Simulation summary

According to r2SCAN ΔSCF on r2SCAN+rVV10 geometries, an F atom (bonded to Si; accepting an H bond from N) of intact adsorbed SiF4 on aminated (001) surface of monoclinic HfO$_2$ with 3.8 bridging NH$_2$ and 3.8 bridging OH groups per nm² (areal coverage of 0.95 per square nanometer) (remark: its lab check passed, but had no case like this; the surface is metastable, as it has a lower form) has a core-level F 1s binding energy (from the vacuum level of the adsorbate-free surface, calibrated to one measured line) of 690.84 eV.
According to HSE06 ΔSCF on r2SCAN+rVV10 geometries, an F atom (bonded to Si of the surface) of reacted ClF3 (split into ClF (with no bond to the surface), CH3F (with CH3 from the slab, with no bond to the surface) and F (on Si)) on Si(111) surface with each topmost Si atom capped by one CH$_3$ (areal coverage of 0.87 per square nanometer) (remark: other products may be lower) has a core-level F 1s binding energy (from the vacuum level of the adsorbate-free surface, calibrated to one measured line) of 689.47 eV.
At the r2SCAN ΔSCF on r2SCAN+rVV10 geometries level, an F atom (in F5W; bonded to W) of the adsorbed product of the step O-H* + WF6 → O-WF5* + HF on Ge(100)-2×1 surface saturated with H–Ge–Ge–OH dimers, all oriented the same way within a row (areal coverage of 0.78 per square nanometer) (remark: its lab check passed, but had no case like this; the product may have lower forms; less sure, as electrons probably drifted into a level that the hole pulls down) shows a core-level F 1s binding energy (from the vacuum level of the adsorbate-free surface, calibrated to one measured line) of 689.53 eV.
According to RPBE ΔSCF on r2SCAN+rVV10 geometries, an F atom (bonded to C) of intact adsorbed CF on Ru(0001)-p(2×2)-O (θ = 1/4, hcp sites) (areal coverage of 0.99 per square nanometer) (remark: its lab check passed, but had no case like this; at best metastable, as a reacted form is lower) has a core-level F 1s binding energy (from the Fermi level, calibrated to one measured line) of 685.75 eV.